1. MgCd2Se3 [P3m1]: DFT-r2SCAN volume 28.0 Å³/atom
2. Ru5Ge [P2/m]: DFT-PBEsol (remark: doubtful: it relaxed to a cell whose proportions differ from the given one's by over 8%; without LO-TO splitting) highest zone-center phonon frequency 246 cm-1
3. BaSrZnAs2 [Cmc21]: PET-OMat-S (machine-learned potential) (remark: without LO-TO splitting) highest zone-center phonon frequency 178 cm-1
4. SbRh3 [Pm-3m]: DFT-HSE06 formation energy -0.48 eV/atom